DFT results

According to MGGAC, a (110)-oriented ZrTiPdIn surface [P4mm] (8.5 Å film) has a work function φ of 4.11 eV.
At the GGA-PBEsol level, a (100)-oriented BaScSi surface [P4/nmm] (11.9 Å film) shows a work function φ of 2.95 eV.
According to WC, a (111)-oriented Pd$_{6}$Zn$_{2}$B surface [Fm$\bar{3}$m] (13.7 Å film) (remark: doubtful) has a work function φ of 4.69 eV.
At the GAM level, a (110)-oriented V$_{3}$W$_{5}$ surface [P4/mmm] (10.9 Å film) shows a work function φ of 4.70 eV.
At the optB88-vdW level, a (100)-oriented Ca$_{2}$Pd$_{3}$Sb$_{2}$ surface [C2/m] (9.9 Å film) shows a work function φ of 3.45 eV.
According to HSE, the (10-11) surface of Y4Rh2Au [R-3m] (4.1 Å film) has a work function φ of 2.35 eV.
At the GGA-PBEsol level, a (10$\bar{1}$0)-oriented Mg$_{3}$La$_{3}$PdIn$_{2}$ surface [P$\bar{6}$2m] (13.2 Å film) shows a work function φ of 3.08 eV.
According to r²SCAN, a (001) film of LaPdGe2 (about 9 Å thick) has a work function φ of 3.85 eV.